DFT results

[hybrid DFT (HSE06)] AgBiCl4, sheet: electron affinity (EA) = 4.26 eV
[DFT-PBE] Mn2PAsS6, sheet (remark: doubtful): electron affinity (EA) = 4.64 eV
[PBE+D3(BJ)] InSbSeTe2, sheet (remark: doubtful): electron affinity (EA) = 4.25 eV
[vdW-DF] Bi2S3, sheet: electron affinity (EA) = 5.47 eV
[DFT (r2SCAN)] GeI2, sheet: electron affinity (EA) = 3.69 eV
[hybrid DFT (HSE06)] Sn2GeS6, sheet, using the Sn2GeSe6 cell parameters: electron affinity (EA) = 5.37 eV
[DFT (r2SCAN)] Mo2SSe3, sheet (remark: doubtful): electron affinity (EA) = 3.75 eV
[DFT (r2SCAN)] AlSe, sheet, uniaxially strained by +0.75% along a shortest lattice vector: electron affinity (EA) = 3.40 eV
[DFT-PBEsol] HfS3, sheet: electron affinity (EA) = 4.91 eV
[HSE06@PBE] GeS2, sheet, +3% uniaxial strain in its plane, at right angles to a shortest lattice vector: electron affinity (EA) = 4.08 eV
[DFT-PBEsol] BiSbTe3, sheet, strained +0.5% along both in-plane axes: electron affinity (EA) = 4.45 eV
[DFT (r2SCAN)] MoS2, sheet, uniaxially strained by +1% along a shortest lattice vector: electron affinity (EA) = 4.51 eV
[HSE06@PBE] ZrMo2O8, sheet, +1% biaxial strain in its plane: electron affinity (EA) = 4.87 eV
[DFT-PBEsol] W2S3Se, sheet (remark: doubtful): electron affinity (EA) = 3.51 eV
[DFT-PBEsol] CuBr, sheet, on the lattice of CuI: electron affinity (EA) = 3.77 eV
[DFT-PBEsol] CaHI, sheet, using the CaHBr cell parameters: electron affinity (EA) = 2.76 eV
[DFT-PBE] HfSTe, sheet, +1% biaxial strain in its plane: electron affinity (EA) = 4.60 eV
[HSE06@PBE] InGaSe2, sheet (remark: doubtful): electron affinity (EA) = 4.20 eV
[hybrid DFT (HSE06)] WS2, sheet, strained +1% along both in-plane axes: electron affinity (EA) = 4.00 eV
[DFT (LDA)] BiSbS3, sheet (remark: doubtful): electron affinity (EA) = 5.27 eV
[HSE06@PBE] MoTe2, sheet, uniaxial strain of +0.8% in the sheet plane, transverse to the shortest primitive vector: electron affinity (EA) = 3.30 eV
[HSE06@PBE] PbZrBr6, sheet, strained -3% along both in-plane axes: electron affinity (EA) = 3.49 eV
[rSCAN] GaSbSeTe2, sheet: electron affinity (EA) = 4.39 eV
[DFT-PBEsol] Bi3SbTe6, sheet, uniaxially strained by +0.5% along a shortest lattice vector: electron affinity (EA) = 4.46 eV